First-principles data

Formula & Space group & System & Theory & Remark & Result & observed \\
\hline
amorphous In-Ga-Zn oxide (In:Ga:Zn = 4:1:1) & - & O atom (bonded to 3 In; 3.26 Å from the defect) at an O vacancy holding one H (charge +1; as H on metal; the missing O was bonded to 3 In and 1 Zn; nearest metals In at 2.0 Å, In at 2.2 Å, Zn at 2.3 Å, In at 2.4 Å and Zn at 3.2 Å) & HSE06 on r²SCAN geometries & such values missed their lab check; a learned potential made the glass & ¹⁷O QCC (C_Q) 6.49 MHz & - \\
bare monoclinic-phase HfO$_{2}$ ($\bar{1}$11) substrate & - & C atom (bonded to 2 H, C and Ga; C-C 1.53 Å, C-Ga 1.98 Å) of intact adsorbed GaEt3, areal coverage of 0.76 per square nanometer & PBEsol ΔSCF on r²SCAN+rVV10 geometries & its lab check passed, but had no case like this & C 1s XPS binding energy referred to the vacuum level of the surface before adsorption and calibrated to a single measured peak 288.46 eV & - \\
Al(Me-amd)(CH3)2 adsorbed on Ru(10-11) & - & Me-amd: N,N'-dimethylacetamidinate & RPBE//rev-vdW-DF2 & the same calculation in rev-vdW-DF2 missed its lab check; some starts fell apart, so it may be short-lived & adsorption energy E$_{ads}$ (negative = bound) -0.42 eV; ΔE$_{form}$ (ref. Al(s), CH$_{4}$(g), NH$_{3}$(g), H$_{2}$(g)) 5.22 eV & - \\
substitutional W on the Ga site near the a-SiO$_{2}$/a-InGaZnO$_{4}$ interface, model 2 & - & 6.8 Å from interface 1 on the amorphous InGaZnO$_{4}$ side & TASK & one site in one model; shallow levels aren't counted; includes a wider rearrangement of the stack & stable defect charge from VBM to CBM of amorphous InGaZnO$_{4}$ 3 e & - \\
the gas-phase reaction B(NCO)3 → B(NCO)2 + NCO & - & - & CCSD(T)//PBE0-D3(BJ) & not checked against measurements & bond strength as the dissociation enthalpy at T = 298 K 548.1 kJ mol⁻¹ & - \\
rutile germanium oxide & - & Ti incorporated on the Ge sublattice ($\mathrm{Ti_{Ge}}$), lowest-energy structure taken separately for each charge & DD-r²SCAN & the supercell may bias an open shell's anisotropy; not checked against measurements & change in formation energy per unit tensile biaxial strain in the (001) plane for charge state -1 with the Fermi level at the valence band maximum -97 meV/%; formation energy change per unit tensile strain under [100] uniaxial stress, q = -1, E$_{F}$ at the valence band maximum -25 meV/% & - \\
AuAl$_{2}$ (purple gold) & Fm$\bar{3}$m, No. 225 & site-exchange disorder, LRO parameter 0.74, ordered = 1, random = 0 & DFT (PBEsol) & - & typical nearest-neighbor distance d(Au–Au) 2.81 angstrom; typical separation of Au from its nearest Al neighbour 2.55 angstrom; typical nearest-neighbor distance d(Al–Al) 2.71 angstrom & - \\
pristine Mo(110) & - & Hf atom (in C11H13Hf; bonded to H and 11 C, and to 3 Mo of the surface) of reacted HfCp2Me2 (split into C11H13Hf (on Mo) and CH3 (on Mo)), areal coverage of 0.89 per square nanometer & r²SCAN+rVV10 & other products may be lower & Hf-H bond distance 2.16 angstrom; smallest bond length d(Hf–C) 2.30 angstrom; d$_{max}$(Hf–C) 2.56 angstrom; length of the shortest bond from hafnium to surface molybdenum 3.00 angstrom; maximum Hf–Mo bond distance to the substrate 3.40 angstrom; height relative to the topmost heavy atom of the surface before adsorption 2.8 angstrom & - \\
RuAl (ruthenium monoaluminide) & Pm$\bar{3}$m, No. 221 & shear plane (112), shear direction [$\bar{1}$$\bar{1}$1], remaining stresses zero & RPBE & - & τ$_{true}$ at shear strain γ = 21% 14.5 GPa & - \\
gas-phase proton-transfer reaction NbBr$_{5}$ + HCOOH → Nb(HCOO)Br$_{4}$ + HBr & - & - & PBE0-D3(BJ)//ωB97X-D3(BJ) & the same calculation in ωB97M-V missed its lab check on transition metals' reaction enthalpies & Δ$_{r}$H(298 K) 0.8 kJ mol⁻¹ & - \\
amorphous InGaZnO4 (cooled at 3 K/ps) & - & Ga atom (bonded to 5 O; to 4 O without the defect; 2.37 Å from the defect) at interstitial H (charge -1; as a hydroxyl; nearest metals Ga at 2.4 Å, In at 2.7 Å, Ga at 2.7 Å, In at 2.9 Å and Ga at 3.2 Å) & HSE06 on r²SCAN geometries & such values missed their lab check; a learned potential made the glass; it may ionize in a larger cell; metals trap two of the electrons, and in HSE06 such forms are almost never as stable as charge +1 & gallium-71 quadrupolar coupling C_Q 21.1 MHz & - \\
Pca21-phase HfO$_{2}$ with calcium on 3.12% of its cation sites, 1.56% of its O sites vacant to compensate and a further 1.56% vacant without compensation & - & mechanically free, single SQS configuration Hf$_{31}$CaO$_{62}$, uniform polarization flip, spacer layers turn polar and polar layers turn into spacers & DFT-LDA & the same calculation in r2SCAN+rVV10 missed its lab check; real films switch at far lower fields & theoretical intrinsic coercivity from the steepest slope of the polarization-reversal path, forward 14.4 MV/cm; E$_{c}$,int from the path's maximum slope, backward direction 10.5 MV/cm & - \\
amorphous SiO2 with 4.1 OH per nm² & - & reaction O-H* + Ru(EtCp)2 → O-Ru(EtCp)* + EtCpH (Ru(EtCp)2 = bis(ethylcyclopentadienyl)ruthenium) at a full inhibitor layer of butanoic acid (bound by nPrCOOH + OH* → C4H7O2* + H2O; 3.4 per nm²), less one molecule per cell,, 1.45 nm² cell, gas at 10 Pa & transition-state theory on HSE06-D3(BJ)//r²SCAN+rVV10 & not checked against measurements; one patch of a glass that a learned potential made; the separated products may be too high; the slab has a lower form; with estimated vibrations & Arrhenius activation energy for desorption of the gaseous product at 250 °C 0.79 eV; lg(k$_{des}$/s⁻¹) for gaseous product desorption, T = 250 °C 10.1 & - \\
two-atom system of uncharged Kr and Cd in free space & - & lowest potential curve found, separated-atom asymptote set to zero & scalar-relativistic MP2 & not checked against measurements & energy relative to the separated atoms at R = 1 Å 204.0 eV; energy relative to the separated atoms at R = 1.1 Å 131.3 eV; energy relative to the separated atoms at R = 1.2 Å 86.85 eV; energy relative to the separated atoms at R = 1.3 Å 58.71 eV; energy relative to the separated atoms at R = 1.4 Å 40.26 eV; energy relative to the separated atoms at R = 1.5 Å 27.90 eV & - \\
amorphous Si2N2O with 1.7 NH2, 3.4 OH and 3.4 NH per nm² & - & etch step (*O)SiF3 + HF(g) → *OH + SiF4(g) (HF breaking the last Si-O back bond; once the site has reacted with 2 HF; the site also has a dative bond to *NH2), at the Si that starts bonded to F at 1.64, F at 1.64, F at 1.67, N at 1.75 and O at 1.77 Å, whose 1.77 Å bond breaks, 1.18 nm² cell & rev-vdW-DF2//r²SCAN+rVV10 & r2SCAN+rVV10 missed its lab check on barriers; a higher saddle may lie on the way; its edge-sharing tetrahedra may be unusually reactive; one patch of a glass that a learned potential made; one site of one small amorphous model; other bonds change too; the reference surface relaxed to a lower form; the saddle covers only a later part of the step; the saddle covers only part of the step; the surface is metastable, as it has a lower form & reverse barrier from the adsorbed products 1.60 eV & - \\
wurtzite GaN with Zn on 12.5% of the cation sites and compensating vacancies on 4.17% of the N sites & - & stress-free, one quasi-random Ga42Zn6N46 cell & r²SCAN+rVV10 & - & average Bader charge of Ga 1.66 e; average Bader charge of Zn 1.04 e; average Bader charge of N -1.65 e & - \\
gaseous ZrF3(OH) & - & name: trifluoro(hydroxo)zirconium & B2GP-PLYP-D3(BJ)//ωB97X-D3(BJ) & not checked against measurements & vertical ionization potential 12.93 eV; IE_ad 11.83 eV; adiabatic electron affinity E$_{ea}$ 0.19 eV; E(neutral) − E(anion) at the anion's equilibrium geometry 1.41 eV & - \\
pristine ($\bar{1}$11) facet of monoclinic-phase ZrO$_{2}$ & - & ordered monolayer of the carboxylic acid C9H18O2 (R-COOH → RCOO* + H*, R = octyl, H* on a surface anion), 4.51 × 10¹⁴ molecules/cm², 2 per cell & optB88-vdW on rev-vdW-DF2 geometries & not checked against measurements & per-molecule reaction energy ΔE$_{r}$ (from the uncoated surface and gaseous reactant, ΔE$_{r}$ < 0 favorable) -2.88 eV & - \\
gas-phase reaction Zr(CH2SiMe3)Cl3 → ZrCl3 + CH2SiMe3 & - & - & a collision-limit estimate on CCSD(T)//PBE0-D3(BJ) & not checked against measurements & log₁₀ of the upper-bound high-pressure-limit rate coefficient in s⁻¹ at 200 °C -14.3; log₁₀ of the upper-bound high-pressure-limit rate coefficient in s⁻¹ at 300 °C -8.4; log₁₀ of the upper-bound high-pressure-limit rate coefficient in s⁻¹ at 400 °C -4.2 & - \\
α-aluminum trifluoride & - & - & r²SCAN+rVV10//rev-vdW-DF2 & not checked against measurements & heat of formation -3.91 eV per atom & formation enthalpy = -1510.4 kJ/mol, or -3.9136 eV/atom (hexagonal, 298 K) \\
gas-phase reaction Ge(NEt2)2 → Ge(NEt2) + NEt2 & - & - & a collision-limit estimate on PBE0-D3(BJ) & not checked against measurements & log₁₀ of the upper-bound high-pressure-limit rate coefficient in s⁻¹ at 200 °C -8.8; log₁₀ of the upper-bound high-pressure-limit rate coefficient in s⁻¹ at 300 °C -3.7; log₁₀ of the upper-bound high-pressure-limit rate coefficient in s⁻¹ at 400 °C -0.2 & - \\
the gas-phase dissociation CF3OCF=CF2⁻ → CF2OCFCF2⁻ + F & - & parent molecule: perfluoro(methyl vinyl ether) & ωB97M-V//ωB97X-D3(BJ) & not checked against measurements & E$_{diss}$ at 0 K 3.55 eV & - \\
gaseous AlMe2(dmp) & - & name: (3-dimethylaminopropyl)dimethylaluminium & ωB97M-V//ωB97X-D3(BJ) & - & C(2p) character of the hole left by vertical ionisation 74 %; Al(3p) character of the hole left by vertical ionisation 10 %; H(1s) character of the hole left by vertical ionisation 8 %; C(2s) character of the hole left by vertical ionisation 5 %; rms radius of the orbital vacated by ionization without geometry relaxation 1.9 angstrom & - \\
corundum (aluminium oxide) & - & vacancy-H pair ($\mathrm{Va_{O}}$–$\mathrm{H_{i}}$), charge 0, spin 1/2, about C1 symmetry, nucleus: O with 4 Al at 1.80 to 2.02 Å, 2.02 Å from the atom with the most spin & r²SCAN on HSE06 geometries & this charge is never the stable one; in a test radical the isotropic part was over 25% off the all-electron value & isotropic hyperfine interaction with the oxygen-17 nucleus -134 MHz; anisotropic ¹⁷O hyperfine coupling constant b (A∥ = a + 2b) -11.1 MHz & - \\